compound  case  functional  remark  result
V_N near the SiO2/GaN interface on the polar faces of GaN  d = 5.9 Å from interface 2 into GaN, (000-1) N-face of GaN abutting SiO2, NN: 4 Ga  HISS  one site in one model; not converged with the cell's size; an unsure charge correction; the same calculation in HSE06 missed its lab check  (+3/+1) charge transition level above the VBM of GaN 0.98 eV
H_i near the Si3N4/GaN interface, both polar faces of GaN  interface 2: Si3N4 on N-face GaN(000-1), distance into amorphous Si3N4: 2.5 Å, coordination at charge +1: 1 N, at charge -1: 1 Si  TASK  one site in one model; a metastable level in HSE06; the H stays a proton, with its electrons on the stack's own atoms; its depth differs with its charge; the same calculation in HSE06 missed its lab check  (0/-1) charge transition level above the VBM of GaN 2.11 eV
an N vacancy near the interface of Al2O3 on GaN(0001)  0.9 Å into the GaN from interface 2, the N face, (000-1), of GaN against Al2O3, at a site bonded to 1 Al + 3 Ga  HISS  one site in one model; a metastable level in HSE06; not converged with the cell's size; the same calculation in HSE06 missed its lab check  (+3/+2) charge transition level above the VBM of GaN 1.19 eV
single nitrogen vacancy near the interface of fully strained Al0.25Ga0.75N on (0001)-oriented GaN  Ga-face GaN(0001)/Al0.25Ga0.75N, interface no. 1, 1.6 Å on the GaN side  HSE  one site in one model; this method missed its lab check  (+3/+1) charge transition level above the VBM of GaN 0.45 eV; (+1/0) charge transition level above the VBM of GaN 3.08 eV; (0/-1) charge transition level above the VBM of GaN 3.15 eV
N dangling bond (backed by three Ga) with O in place of the N near the interface of Al2SiO5 on GaN(0001)  N-face GaN(000-1)/Al2SiO5, interface no. 2, 1.2 Å on the GaN side  HISS  one site in one model; the same calculation in HSE06 missed its lab check  (+2/+1) charge transition level above the VBM of GaN 0.44 eV; (+1/0) charge transition level above the VBM of GaN 1.37 eV
V_Ga close to the coherent Al0.5Ga0.5N/GaN(0001) heterointerface, Al0.5Ga0.5N strained to GaN  6.0 Å into the Al0.5Ga0.5N from interface 2, the N-face (000-1) of GaN against Al0.5Ga0.5N, site bonded to 4 N  r²SCAN  one site in one model; a nearby site is lower; a lower state of another sort isn't counted; the same calculation in HSE06 missed its lab check  (-2/-3) charge transition level above the VBM of GaN 1.47 eV